Computed values

Within AFQMC on the volume (with the RPA's size correction), Cd2SeS [P-4m2] is found to have an equilibrium volume V_0 from auxiliary-field QMC of 26.54 Å^3/atom, an AFQMC volume correction of -1.9 % and a B_0 (AFQMC) of 60 GPa.

When BeSe (F-43m) is measured, the bulk modulus is 92 GPa (zincblende). zinc-blende beryllium selenide was studied in AFQMC on the volume (with the RPA's size correction and r2SCAN+rVV10's curve), where its equilibrium volume V_0 from auxiliary-field QMC equals 16.95 Å^3/atom and its B_0 (AFQMC) equals 82 GPa.